Computed values

| compound | system | functional | remark | result |
|---|---|---|---|---|
| non-crystalline SiO2 with 4.1 surface OH groups per square nanometer | reaction O-[C3H9Si]* + HfCpCl3 → O-Hf(C5H5)Cl2* + [C3H9Si]Cl (HfCpCl3 = trichloro(cyclopentadienyl)hafnium) at a full inhibitor layer of (dimethylamino)trimethylsilane (bound by SiMe3(NMe2) + H* → SiC3H9* + C2H7N; 2.8 per nm²), 1.45 nm² cell, gas at 10 Pa | transition-state theory on ωB97M-V//r2SCAN+rVV10 | not checked against measurements; one patch of a glass that a learned potential made; the slab has a lower form; with estimated vibrations | Arrhenius activation energy of the reaction from the adsorbed state (250 °C) 1.77 eV; log10 of the rate constant of the reaction from the adsorbed state in s⁻¹ (250 °C) -5.7; log10 of the reverse rate constant in s⁻¹ (250 °C) 0.0; log10 of the reaction probability per collision (250 °C) -17.9 |
| amorphous Si3N4 surface with 4.3 NH2 nm⁻² and 4.3 NH nm⁻² | reaction N-H* + Hf(NMe2)4 → N-Hf(NMe2)3* + HNMe2 (Hf(NMe2)4 = tetrakis(dimethylamido)hafnium) at a full inhibitor layer of acetic acid (bound by AcOH + NH2* → C2H3O2* + NH3; 4.3 per nm²), 1.16 nm² cell, gas at 10 Pa | transition-state theory on r2SCAN+rVV10 | not checked against measurements; its edge-sharing tetrahedra may be unusually reactive; one patch of a glass that a learned potential made; the slab has a lower form; with estimated vibrations | Arrhenius activation energy of the reaction from the adsorbed state (250 °C) 1.39 eV; log10 of the prefactor of the reaction from the adsorbed state in s⁻¹ (250 °C) 9.1; log10 of the rate constant of the reaction from the adsorbed state in s⁻¹ (250 °C) -4.2; log10 of the reverse rate constant in s⁻¹ (250 °C) 8.4; log10 of the reaction probability per collision (250 °C) -16.0 |
| bare (0001) face of ruthenium | reaction HfCl4 → HfCl3* + Cl* at a full inhibitor layer of N,N-dimethylaniline (bound by PhNMe2 → C8H10N* + ½ H2; 1.9 per nm²), 1.57 nm² cell, gas at 10 Pa | transition-state theory on r2SCAN+rVV10 | not checked against measurements; from a constrained structure, not a true saddle; the inhibitors move aside, over an unknown barrier; the top may be a constrained point on the way into the layer; with estimated vibrations | Arrhenius activation energy of the reaction from the adsorbed state (250 °C) 1.62 eV; log10 of the prefactor of the reaction from the adsorbed state in s⁻¹ (250 °C) 13.0; log10 of the rate constant of the reaction from the adsorbed state in s⁻¹ (250 °C) -2.6; log10 of the reverse rate constant in s⁻¹ (250 °C) 3.7; log10 of the forward rate per site in s⁻¹, ignoring the reverse reaction (250 °C) -9.4 |
| non-crystalline HfO2 with 6.7 surface OH groups per square nanometer | reaction [C4H10O3P]H* + Ru(EtCp)2 → [C4H10O3P]Ru(EtCp)* + EtCpH (Ru(EtCp)2 = bis(ethylcyclopentadienyl)ruthenium) at a full inhibitor layer of butylphosphonic acid (bound by BuPO3H2 + OH* → PC4H10O3* + H2O; 3.3 per nm²), 1.19 nm² cell, gas at 10 Pa | transition-state theory on optB88-vdW//r2SCAN+rVV10 | not checked against measurements; from a constrained structure, not a true saddle; one patch of a glass that a learned potential made; with estimated vibrations | Arrhenius activation energy of the reaction from the adsorbed state (250 °C) 2.65 eV; log10 of the rate constant of the reaction from the adsorbed state in s⁻¹ (250 °C) -13.0; log10 of the reverse rate constant in s⁻¹ (250 °C) 3.4; log10 of the reaction probability per collision (250 °C) -22.1 |
| a-WO3 with 4.1 OH/nm² (W native oxide model) | reaction [C4H12NSi]H* + HfCl4 → [C4H12NSi]HfCl3* + HCl at a full inhibitor layer of bis(dimethylamino)dimethylsilane (bound by SiMe2(NMe2)2 + 2 H* → SiC4H13N* + C2H7N; 2.0 per nm²), 1.46 nm² cell, gas at 10 Pa | transition-state theory on r2SCAN+rVV10 | not checked against measurements; from a constrained structure, not a true saddle; one patch of a glass that a learned potential made; other bonds change too; the products lie above the transition state; the reference layer relaxed to a lower form; with estimated vibrations | Arrhenius activation energy of the reaction from the adsorbed state (250 °C) 1.09 eV; log10 of the prefactor of the reaction from the adsorbed state in s⁻¹ (250 °C) 13.1; log10 of the rate constant of the reaction from the adsorbed state in s⁻¹ (250 °C) 2.6; log10 of the reaction probability per collision (250 °C) -5.7 |
| native oxide of Co metal (wurtzite CoO(0001) model, 5.7 bridging OH groups per nm²) | reaction Ru(EtCp)2 → C14H17Ru* + H* (by C-H scission; Ru(EtCp)2 = bis(ethylcyclopentadienyl)ruthenium) at a full inhibitor layer of butanethiol (bound by BuSH + OH* → C4H9S* + H2O; 5.7 per nm²), less one molecule per cell,, 1.40 nm² cell, gas at 10 Pa | transition-state theory on HSE06-D3(BJ)//r2SCAN+rVV10 | not checked against measurements; from a constrained structure, not a true saddle; with estimated vibrations | Arrhenius activation energy of the reaction from the adsorbed state (250 °C) 3.30 eV; log10 of the rate constant of the reaction from the adsorbed state in s⁻¹ (250 °C) -18.6; log10 of the reaction probability per collision (250 °C) -32.3 |
| pristine TiN(100) | reaction MeSH → SMe* + H* (by S-H scission, on the surface's metal atoms; MeSH = methanethiol), 1.16 nm² cell, gas at 10 Pa | transition-state theory on optB88-vdW//r2SCAN+rVV10 | r2SCAN+rVV10 missed its lab check on sticking probabilities; a structure isn't fully relaxed | Arrhenius activation energy of the reaction from the adsorbed state (250 °C) 0.49 eV; log10 of the rate constant of the reaction from the adsorbed state in s⁻¹ (250 °C) 7.8; log10 of the reverse rate constant in s⁻¹ (250 °C) 5.0; log10 of the reaction probability per collision (250 °C) -1.8 |
| bare (110) face of molybdenum | reaction MoO2Cl2 → MoO2Cl* + Cl* at a full inhibitor layer of HCOOH (bound by HCOOH → CHO2* + ½ H2; 7.2 per nm²), less one molecule per cell,, 1.54 nm² cell, gas at 10 Pa | transition-state theory on rev-vdW-DF2//r2SCAN+rVV10 | not checked against measurements; with estimated vibrations | Arrhenius activation energy of the reaction from the adsorbed state (400 °C) 0.79 eV; log10 of the rate constant of the reaction from the adsorbed state in s⁻¹ (400 °C) 7.3; log10 of the reverse rate constant in s⁻¹ (400 °C) 12.6; log10 of the forward rate per site in s⁻¹, ignoring the reverse reaction (400 °C) 4.1 |